r²SCAN+rVV10//rev-vdW-DF2 gives O* on Ir(111) with 7.8 pre-adsorbed Cl* per nm² (supercell area of 1.03 nm²) (remark: the same calculation in rev-vdW-DF2 missed its lab check on clean surfaces; the layer rearranges into a higher form than its reference, and a lower one may exist; the search may have missed a lower arrangement of the layer) a formation energy referenced to gas-phase H$_2$O and H$_2$ of 1.33 eV and a ΔΔE_ads vs. clean surface (positive = weaker binding) of 0.91 eV.

rev-vdW-DF2 predicts that CH$_3$C(O)$_2$CHCO* on Rh(100) (remark: this method missed its lab check) has a ΔE$_{form}$ with CH$_4$, H$_2$O and H$_2$ gases as the energy reference of 4.09 eV.